Simulation summary

HSE06@PBE run on Ge3SiO8 (space group Cmmm) finished: theoretical minimum direct energy gap = 4.155 eV
PBE0 run on scandium tantalate (space group Cmmm), (001) in-plane biaxial strain of -2.4% finished: theoretical minimum direct energy gap = 4.886 eV
HSE06@PBE run on NaAu3Se2 (space group P-3m1) finished: theoretical minimum direct energy gap = 1.787 eV
HSE06@PBE run on ZnHgSSe (space group R3m), +1% [11-20] uniaxial strain finished: theoretical minimum direct energy gap = 1.194 eV
LDA run on Hf2ZrTiO8 (space group Pmm2), at 1.5 GPa finished: theoretical minimum direct energy gap = 2.815 eV
GW (G0W0 from PBE) run on InGa2P3 (space group P3m1), at 8 GPa finished: theoretical minimum direct energy gap = 1.971 eV
HSE06@PBE run on SnSi3O8 (space group P2/m) finished: theoretical minimum direct energy gap = 4.994 eV
PBE run on indium oxide (space group R-3) finished: theoretical minimum direct energy gap = 1.117 eV [expt.: In2O3 (bixbyite, Ia-3): optical gap 3.71 eV]